First-principles data

## F diffusion along the bcc Mo Σ5[001](310) STGB
r²SCAN results
remark: this method missed its lab check
segregation energy from its most stable site in bulk Mo (negative if bound): -2.37 eV